Computed values

amorphous InGaZnO4, Ga atom (bonded to 5 O; 3.67 Å from the defect) at an O vacancy holding one H (charge -1; as H on metal; the missing O was bonded to 3 In and 1 Zn; nearest metals In at 2.1 Å, Zn at 2.3 Å, In at 2.5 Å, In at 2.8 Å and Ga at 3.0 Å) by r2SCAN meta-GGA (remark: not checked against measurements; a learned potential made the glass; it may ionize in a larger cell; metals trap two of the electrons, and in HSE06 such forms are almost never as stable as charge +1; includes a lasting rearrangement of the glass; without the cell's charged background, about 0.2 eV higher per unit of positive charge; with the core hole its sign may differ) => initial-state Ga 1s binding-energy shift (relative to its element's mean in the defect-free film) 0.32 eV, initial-state Ga 1s binding-energy shift (relative to the same atom without the defect) 0.21 eV
copper (Fm-3m), (111) cleavage through a layer of interstitial He, He coverage 4.52 atoms nm⁻² or 1 per 4 primitive 1×1 cells, no net cell charge, cleavage through a 2.06 Å interlayer gap by r2SCAN meta-GGA (remark: the guests' form in the crystal is probably only metastable) => rigid separation energy (at a rigid opening of 0.25 Å) 0.101 J/m², rigid separation energy (at a rigid opening of 0.45 Å) 0.255 J/m², rigid separation energy (at a rigid opening of 0.58 Å) 0.365 J/m², rigid separation energy (at a rigid opening of 0.65 Å) 0.424 J/m², rigid separation energy (at a rigid opening of 0.9 Å) 0.626 J/m², rigid separation energy (at a rigid opening of 1.4 Å) 0.955 J/m²
isolated neutral Na–Si diatomic system, lowest-energy state found, with respect to the isolated atoms by scalar-relativistic r2SCAN (remark: not checked against measurements) => interaction energy (1.4 Å apart) 9.534 eV, interaction energy (1.5 Å apart) 6.905 eV, interaction energy (1.6 Å apart) 4.859 eV, interaction energy (1.8 Å apart) 1.934 eV, interaction energy (2 Å apart) 0.133 eV, interaction energy (2.2 Å apart) -0.875 eV
splitting of chemisorbed CH3C(CH2)NH2 into adsorbed CH2C(CH2)NH2 and a hydrogen adatom on Si-terminated NiSi2(111) by harmonic transition-state theory on optB88-vdW//rev-vdW-DF2 (remark: the same calculation in rev-vdW-DF2 missed its lab check on barriers) => log10 of the forward rate constant in s⁻¹ (200 °C) 7.7, log10 of the forward rate constant in s⁻¹ (300 °C) 8.5, log10 of the forward rate constant in s⁻¹ (400 °C) 9.1, log10 of the backward rate constant in s⁻¹ (300 °C, per site at unit coverages) 6.6, log10 of the reaction probability per collision from the gas (300 °C) -0.1
gas-phase ligand-exchange reaction NbCl5 + SiH2I2 → NbCl4I + SiH2ClI by ωB97X-D3(BJ) => Nb-Cl distance (reacting bond in the first reactant) 2.30 Å, Nb-Cl Mayer bond order (reacting bond in the first reactant) 1.13, Hirshfeld charge on the Nb in the first reactant 0.74 e, Si-I distance (reacting bond in the second reactant) 2.41 Å, Si-I Mayer bond order (reacting bond in the second reactant) 1.18, Hirshfeld charge on the Si in the second reactant 0.24 e
α-quartz SiO2 (P3221), F on O's site next to P on Si's site, charge +1, spin 1/2, about C1 symmetry, nucleus: O with 1 P at 1.54 Å and 1 Si at 1.69 Å, 1.54 Å from the atom with the most spin by HSE06 hybrid DFT (remark: this charge is never the stable one) => principal ¹⁷O hyperfine value (smallest in size) -22.7 MHz, principal ¹⁷O hyperfine value (middle in size) -24.1 MHz, principal ¹⁷O hyperfine value (largest in size) -83.3 MHz, core-polarization part of the isotropic ¹⁷O hyperfine coupling 15.5 MHz
sapphire (alumina), point defect As_{O}, charge 0, spin 1/2, about C2 symmetry, nucleus: Al with 6 O at 1.86 to 1.97 Å, 4.72 Å from the atom with the most spin, mean of 2 alike by HSE06 hybrid DFT (remark: the isotropic part lacks core polarization) => isotropic ²⁷Al hyperfine coupling a 12.9 MHz, axial ²⁷Al hyperfine coupling b (A∥ = a + 2b) 1.39 MHz
Cl on O's site in amorphous In-Ga-Zn oxide (In:Ga:Zn = 2:1:1), at an O site originally bonded to In at 2.10 Å, In at 2.17 Å, In at 2.19 Å, In at 2.38 Å, Fermi level at the conduction band minimum, against ½Cl2 and ½O2 by HSE06 (relaxed in HSE06) (remark: a learned potential made the glass; not checked against measurements; one site in one model) => formation energy (charge +1) 1.91 eV, formation energy (charge -1) 2.13 eV
Cp adsorbed on Ir(211) by rev-vdW-DF2 => net Bader charge on the adsorbate -0.13 e, work function change on adsorption (one adsorbate per 1.09 nm²) -0.81 eV, highest harmonic wavenumber of the adsorbate 3109 cm-1
Ti(0001) with 3.4 F/nm² on the terrace, etch step *TiF2 + *F → TiF3(g) (the Ti is an adatom, and takes F from the terrace), surface unit cell of 1.19 nm² by r2SCAN+rVV10 (remark: not checked against measurements; r2SCAN+rVV10's magnetism here may be an artefact) => reaction energy (to the adsorbed products, before desorption) 0.58 eV, reaction energy (to the adsorbed product in its lowest form found) 0.51 eV
antiferrodistortive strontium titanate, point defect Al_{Ti}, charge 0, spin 1/2, about C1 symmetry, nucleus: O with 1 Al at 1.92 Å, 1 Ti at 2.16 Å and 3 Sr at 2.75 to 2.81 Å, with the most spin by r2SCAN on HSE06 geometries (remark: this charge is never the stable one; some of the distortion may be the host's own) => quadrupole coupling eQVzz/h of ¹⁷O -9.10 MHz, net spin on the atom (in its Voronoi cell) 0.539 electrons
gaseous Bi(NH2)3, name: triamidobismuth by PBE0-D3(BJ)//ωB97X-D3(BJ) (remark: not checked against measurements; the ion is at best metastable) => anion vertical detachment energy 0.96 eV